Calculated properties

Task: estimate the r2SCAN result for La2Ir4InGe3 in P-4m2.
Answer: electronic DOS at the Fermi energy 0.61 per eV per atom

Task: estimate the r2SCAN result for Fe1 Mn2 S4 in Imma, No. 74.
Answer: electronic DOS at the Fermi energy 0.27 per eV per atom